Computed values

| Crystal | Space group | Case | Method | Remark | Result | experimental value |
|---|---|---|---|---|---|---|
| reduced-density amorphous InGaZnO₄ (ρ = 5.24 g cm⁻³) | - | O atom (bonded to 1 In and 2 Zn; to 1 In, 2 Ga and 1 Zn without the defect; 2.66 Å from the defect) at an O vacancy (charge +2; the missing O was bonded to 2 In and 2 Zn; nearest metals Zn at 2.3 Å, Zn at 3.1 Å, In at 3.1 Å and In at 3.2 Å) | HSE06 on r2SCAN geometries | such values missed their lab check; a learned potential made the glass | quadrupole coupling C_Q of ¹⁷O 5.21 MHz | - |
| the gas-phase ion-pair formation e⁻ + YI2 → YI⁺ + I⁻ + e⁻ | - | - | PBE0-D3(BJ)//ωB97X-D3(BJ) | not checked against measurements | thermochemical threshold energy at 0 K 7.03 eV | - |
| clean c-TaN(100) with a distorted structure | - | C atom (in C4F2; bonded to 2 C, and to Ta of the surface) of reacted hexafluorobutadiene (split into C4F2 (on N and Ta) and 4 × F (on Ta)), coverage 0.65 per nm² | r2SCAN ΔSCF on r2SCAN+rVV10 geometries | not checked against measurements; the thin slab distorts; the surface is metastable, as it has a lower form; the slab is probably too thin, so it may be 0.4 eV off; other products may be lower | core-level C 1s binding-energy shift (relative to C bonded to 2 C and F in gaseous C4F6, after adding the adsorbate-free surface's work function) -7.74 eV; initial-state part of the C 1s shift (relative to C bonded to 2 C and F in gaseous C4F6, after adding the adsorbate-free surface's work function) -4.33 eV; final-state (screening) part of the C 1s shift (relative to C bonded to 2 C and F in gaseous C4F6, after adding the adsorbate-free surface's work function) -3.41 eV | - |
| gas-phase electron-impact dissociative ionization Ir(SiH₃)(CO) + e⁻ → CO⁺ + Ir(SiH₃) + 2e⁻ | - | - | ωB97M-V//ωB97X-D3(BJ) | not checked against measurements; includes a large, rough spin-orbit shift | thermochemical threshold energy at 0 K 16.38 eV | - |
| Al/Cu(100) (fcc) with one Al adatom per cell | - | 102 Å² surface cell | PBEsol + Boltzmann transport | the same calculation in r2SCAN missed its lab check | diffuseness 1 - p of electron scattering (share of drift momentum lost, 0 if specular) 0.321; added resistivity times thickness per surface of a thick film 3.69 μΩ cm nm; diffuse-scattering cross-section per defect 32.3 Å²; rise in resistivity times thickness over the clean surface's, scaled to one defect per nm² 3.70 μΩ cm nm | - |
| otherwise clean In₀.₅Ga₀.₅As(110) surface | - | reaction CH3* + H* → CH4(g) (recombinative desorption) at two bonded surface atoms (Ga-CH3 and As-H), 1.46 nm² cell | r2SCAN+rVV10 | not checked against measurements; one random arrangement of the alloy | reaction energy (to the separated products) -0.22 eV; reaction energy (to the adsorbed products, before desorption) -0.39 eV; desorption energy of the gaseous product 0.17 eV | - |
| layered Ruddlesden-Popper perovskite Sr₅Ti₄O₁₃ | - | (001) film clamped to the lattice of SrMoO3, space group Cmc21, the ideal Ruddlesden-Popper cell's axes a ≤ b | LDA | not checked against measurements | mean polar displacement of Ti along a 0.073 Å; mean polar displacement of Ti along b 0.073 Å; mean polar displacement of Ti along c 0.000 Å | - |
| gas-phase reaction TeOCl₂⁻ → TeOCl + Cl⁻ | - | - | ωB97M-V//ωB97X-D3(BJ) | not checked against measurements | dissociation energy at 0 K 1.76 eV | - |
| otherwise H-covered Si(001)-2×1 | - | reaction Si2H5* → SiH* + SiH4(g) (elimination from an adsorbed fragment; the group's SiH3 leaves with one of its own H atoms) at the two atoms of one dimer (Si-Si2H5 and Si-H), 2.36 nm² cell | ωB97M-V//r2SCAN+rVV10 with a CCSD(T) cluster correction | not checked against measurements | reaction energy (to the separated products) 2.09 eV; reaction energy (to the adsorbed products, before desorption) 1.79 eV; desorption energy of the gaseous product 0.30 eV | - |
| WCl₆ on amorphous HfO₂ with 6.7 OH/nm² | - | coverage 0.84 per nm², intact | r2SCAN+rVV10 | one small patch, and a learned potential made the glass; at best metastable, as a reacted form is lower in r2SCAN+rVV10; a bond of the surface opens | shortest bond from adsorbate Cl to surface Hf 2.98 Å; shortest bond from adsorbate W to surface O 1.78 Å; shortest hydrogen bond (O-H···Cl, from the surface's H to the acceptor) 1.97 Å; largest change in W-Cl bond length on adsorption 0.243 Å | - |
| amorphous In-Ga-Zn-O (In:Ga:Zn = 2:1:2) | - | In atom (bonded to 5 O at 2.07 to 2.23 Å), defect-free, quenched sample 2 | LAK on r2SCAN geometries | such values missed their lab check, which had only other elements; a learned potential made the glass | quadrupole coupling C_Q of ¹¹⁵In 260 MHz | - |
| the reaction SiCl4* → SiCl3* + Cl* on Mo(321) | - | - | optB88-vdW//rev-vdW-DF2 | the same calculation in rev-vdW-DF2 missed its lab check; further bonds break past the saddle | activation barrier from the adsorbed reactant 0.02 eV; energy of the transition state relative to the gas-phase reactant -0.84 eV | - |
| pair of neutral Be and Ar atoms in vacuum | - | lowest electronic state found, relative to the separate atoms | scalar-relativistic PBE0 | not checked against measurements | interaction energy (0.7 Å apart) 98.31 eV; interaction energy (0.8 Å apart) 66.75 eV; interaction energy (0.9 Å apart) 44.51 eV; interaction energy (1 Å apart) 29.28 eV; interaction energy (1.1 Å apart) 19.22 eV; interaction energy (1.2 Å apart) 12.73 eV | - |
| Si₀.₅Ge₀.₅(100) (2×1) reconstruction with one H on each atom of the dimers | - | etch step (*Ge)2(*GeH)SiH + HCl(g) → (*Ge)2SiHCl + *GeH2 (HCl breaking the Si-Ge dimer bond), at a site where one Si atom starts bonded to H at 1.49, Ge at 2.38, Ge at 2.39, Ge at 2.44 Å, 1.22 nm² cell | transition-state theory on ωB97M-V//r2SCAN+rVV10 | r2SCAN+rVV10 missed its lab check on barriers; one random arrangement of the alloy | log10 of the rate of crossing the barrier in s⁻¹ (from the gas at 1 Torr, per free site, 25 °C) -20.2; log10 of the rate of crossing the barrier in s⁻¹ (from the gas at 1 Torr, per free site, 250 °C) -10.1; log10 of the rate of crossing the barrier in s⁻¹ (from the gas at 1 Torr, per free site, 600 °C) -4.7; log10 of the rate constant of crossing the barrier in s⁻¹ (from the adsorbed state, 25 °C) -14.4; log10 of the rate constant of crossing the barrier in s⁻¹ (from the adsorbed state, 250 °C) -3.5 | - |
| gas-phase dissociation ZnEt(nPr) → Zn(nPr) + C2H5 | - | - | ωB97M-V//ωB97X-D3(BJ) | not checked against measurements | bond dissociation energy at 0 K 2.82 eV | - |
| rutile MgF₂ | P4₂/mnm | Si dopant on a Mg site | G₀W₀@r2SCAN + r2SCAN relaxation energies | an unsure finite-size correction; the host's gap may be too narrow; not converged with the cell's size; not checked against measurements | transition level above valence band (+2/0) 8.51 eV | - |
| Al | Fm-3m | (553) surface, unreconstructed, vicinal to (111) | RPBE on rescaled PBEsol geometries | not checked against measurements | work function 4.0 eV | Al (α-Al, fcc, Fm-3m): work function = 4.28 eV |
| a-InGaO (In:Ga = 3:1) | - | O atom (bonded to 3 In and 1 Ga at 1.87 to 2.51 Å), defect-free, quenched sample 1 | r2SCAN with semicore states | such values missed their lab check; a learned potential made the glass | quadrupole coupling C_Q of ¹⁷O -3.26 MHz | - |
| *MoCl₅ → *MoCl₄ + *Cl on Mo₃Si(110) (Si-terminated) | - | - | r2SCAN+rVV10//rev-vdW-DF2 | this method puts whole depositions too far uphill | reaction energy (each species adsorbed separately) -0.22 eV | - |
| gaseous NbF4 | - | name: niobium tetrafluoride | ωB97X-D3(BJ) | - | zero-point energy 0.225 eV; lowest harmonic wavenumber 148 cm-1; highest harmonic wavenumber 714 cm-1 | - |
| Sn_S in free-standing monolayer 2H-MoS₂ | - | - | r2SCAN+rVV10 + SOC | such values missed their lab check | transition level above valence band (+2/+1) -0.74 eV; transition level below conduction band (+2/+1) 2.46 eV; transition level relative to the vacuum level (+2/+1) -6.86 eV; transition level above valence band (+1/0) 0.13 eV; transition level below conduction band (+1/0) 1.60 eV; transition level relative to the vacuum level (+1/0) -5.99 eV | - |
| W_Rh defect 4.0 Å below the Rh(110) surface | - | - | rev-vdW-DF2 | - | height of W above the clean surface's top atoms -3.92 Å; displacement of W from the lattice site 0.03 Å; distance from W to the nearest Rh 2.65 Å; Bader charge of W 1.09 e; largest displacement of a host atom 0.08 Å | - |
| SiCl* dissociation to Cl* and Si* on Si-terminated IrSi(011) (indexed with b < a < c) | - | - | r2SCAN+rVV10//rev-vdW-DF2 | not checked against measurements | reaction energy (each species adsorbed separately) -0.24 eV | - |
| MoNi₃ | Pmmn | (010) top surface, current along [100], single crystal with fully diffuse surfaces, with the a axis shorter than b | r2SCAN + a Boltzmann size-effect model | not checked against measurements; its bulk resistivity comes from a calculation that missed its lab check | thin-film resistivity at 295 K (5 nm thick) 84.9 μΩ cm; thin-film resistivity at 295 K (10 nm thick) 63.1 μΩ cm; thin-film resistivity at 295 K (20 nm thick) 52.7 μΩ cm | - |